First-principles data

crystal  system  functional  remark  Et − Ev (+2/+1), 4H-SiC [eV]  depth of the +2/+1 charge transition level below the conduction band edge of 4H-SiC [eV]  +2/+1 CTL referenced to the VBM of amorphous SiO2 [eV]  conduction band minimum of amorphous SiO2 minus the (+2/+1) charge transition level [eV]
near-interface carbon interstitial in SiO2/4H-SiC(11-20)  0.9 Å into the amorphous SiO2 from interface 1, bonded to 1 C + 1 O at charge +2, bonded to 1 O at charge -2  HSE06  one site in one model; a metastable level; includes a wider rearrangement of the stack; this method missed its lab check  0.87  2.26  3.26  4.21